We ran r²SCAN+rVV10 on the reaction Mo(MeCp)(CO)2(NO) → Mo(MeCp)(CO)(NO)* + CO (Mo(MeCp)(CO)2(NO) = dicarbonyl(methylcyclopentadienyl)(nitrosyl)molybdenum) at a full inhibitor layer of acetylacetone (enol) (bound by Hacac + OH* → C5H7O2* + H2O; 3.6 per nm²), less one molecule per cell, on a-Al2O3 with an OH site density of 7.2 sites/nm² (1.11 nm² cell) (remark: one patch of a glass that a learned potential made; the slab has a lower form) and found that its Bader charge of the reacting O atom at the transition state is -1.33 e, its Bader charge of the reacting Mo atom at the transition state is 1.65 e and its Bader charge of the reacting C atom at the transition state is 1.06 e.
When the gas-phase dissociation ZnMe(OtBu) → Zn(OtBu) + CH3 is calculated with B2GP-PLYP-D3(BJ)//ωB97X-D3(BJ) (remark: not checked against measurements), the bond cleavage energy at 0 K is 3.15 eV.